crystal & space group & case & functional & result \\
\hline
Au-In compound AuIn₂ & Pnma & (001) in-plane biaxial strain of -3%, no out-of-plane cell relaxation & DFT-PBEsol & DOS within ~0.4 eV of EF 0.360 states/eV per atom; strain energy 22.43 meV atom⁻¹; direction-averaged in-plane stress σip (positive for tension) -5.631 GPa \\
ordered SrInAs₀.₂₅P₀.₇₅ & Pm & - & DFT-PBEsol & DOS within ~0.4 eV of EF 0.218 states/eV per atom \\
HfSnS2Te2 & Imma & - & DFT-PBEsol & DOS within ~0.4 eV of EF 0.330 states/eV per atom \\
Hf₂WSi₃C₆ & P3m1 & - & TASK & DOS within ~0.4 eV of EF 0.161 states/eV per atom \\